Task: estimate the HSE06 result for SbPO4 (Cmcm).
Answer: calculated direct gap E_g,dir 5.156 eV

Task: estimate the rVV10 result for monoclinic TaHf3Se6Te2 (P2/m).
Answer: N(E) within ~0.4 eV of E_F 0.321 states/eV per atom

Task: estimate the r2SCAN+D3(BJ) result for trigonal Pt3Se4Te2 (P3m1) (under an applied pressure of 0.5 GPa).
Answer: N(E) within ~0.2 eV of E_F 0.286 states/eV per atom

Q: What does PBEsol give for HfScZnGa (I-4m2) (on the lattice of HfTiZnGa) (remark: without LO-TO splitting)?
A: The highest phonon wavenumber at q = 0 (without LO–TO splitting) is 280 1/cm.

Q: What does r²SCAN give for KCuAgBiCl6 (R3)?
A: The mass density is 3.586 g/cm^3, the average nearest-neighbor distance is 2.518 Å, the lattice constant a is 6.979 Å, the lattice parameter c is 20.82 Å, the mean separation ⟨d⟩ between copper and its 3 closest neighbors is 2.230 Å and the mean separation ⟨d⟩ between silver and its 3 closest neighbors is 2.703 Å.

Q: What does Stillinger-Weber (force field) give for rhombohedral Cd7S5Te2 (R3m)?
A: The frequency of the lowest Γ-point optical mode (negative values denote imaginary frequencies) is 30.76 1/cm.

Q: What does PBEsol give for tetragonal In2Ni4Co2BC (I4/mmm) (in the Ir2Ni4In2BC lattice)?
A: The frequency of the lowest Γ-point optical mode (negative values denote imaginary frequencies) is 73.30 1/cm.

Q: What does r²SCAN give for tetragonal VY2PO8 (I-4m2)?
A: The mass density is 4.234 g/cm^3, the average nearest-neighbor distance is 1.739 Å, the lattice constant a is 7.030 Å, the lattice parameter c is 6.154 Å and the mean bond length between the P site and its 4 nearest neighbours is 1.547 Å.

Q: What does HISS give for In3GaAsSb3 (R3m)?
A: The calculated direct gap E_g,dir is 0.267 eV.

Task: estimate the r²SCAN result for monoclinic TaRbSI4 (C2).
Answer: formation energy from the elements -1.13 eV atom⁻¹

Q: What does HSE06 give for hexagonal cesium scandium oxide (CsScO2) (P63/mmc)?
A: The cell volume per atom is 16.0 Å3/atom.

Q: What does LDA give for tetragonal W-Pt compound WPt2 (I4/mmm)?
A: The N(E) within ~0.2 eV of E_F is 0.549 states/eV per atom.